Simulation summary

r2SCAN+rVV10 run on OH-Si(111) (every atop Si site bearing one OH), etch step (*Si)3Si(OH) + H2O(g) → (*Si)2Si(OH)2 + *SiH (H2O breaking the Si-Si back bond), lateral cell size: 1.15 nm² finished: change in the cell's outward dipole (at the transition state, from the surface before the step) = 0.04 e Å, Hirshfeld charge of the reacting O atom (at the transition state) = -0.17 e, Hirshfeld charge of the reacting H atom (at the transition state) = 0.05 e, change in the cell's outward dipole (with the products adsorbed, from the surface before the step) = -0.17 e Å